Crystal	Space group	System	Method	Remark	Result
Co1 Fe1	-	(110) film, thickness ~8 Å, Ru replacing the outermost Fe atoms	DFT-PBEsol	-	work function 5.02 eV
Ge1 Pd2 Si1	P2_1, monoclinic	-	DFT-PBEsol	-	volume 14.9 Å³/atom
As1 Nb8 P7	Amm2, orthorhombic	neutral native Nb interstitial (Nb_i), 32-site supercell	DFT-PBEsol	-	density of states within about 0.4 eV of the Fermi level 0.361 states/eV per atom
Br4 Cl2 Pd1 Rb2	I4/mmm, tetragonal	(101) surface plane, d_slab = 17.6 Å	sX-LDA	-	ionization energy 6.94 eV
Al1 Mn8 Zr3	P3m1, trigonal	Mo at the Zr position (Mo_Zr) (next to 12 Mn and 4 Zr), site fraction 1/9	DFT-r2SCAN	doubtful	density of states within about 0.4 eV of the Fermi level 0.913 states/eV per atom; spin polarisation near the Fermi level -1.61 %; net spin moment of the cell 2.635 μB; largest spin moment on one atom 2.419 μB
Al1 Ge1 Sc1	I4/mmm, tetragonal	(001) surface plane, d_slab = 13.7 Å	r2SCAN+rVV10	-	work function 3.49 eV
Rh1 S2 Sb3 Se6	C2/m, monoclinic	-	rev-vdW-DF2	-	density of states within about 0.4 eV of the Fermi level 0.401 states/eV per atom; energy of mixing from RhSb3S8 and RhSb3Se8 in the R-3m structure 3.070 meV/atom
Cd1 Pb2 Se1 Te2	C2/m, monoclinic	-	PET-OMat-S (machine-learned potential)	-	volume 32.0 Å³/atom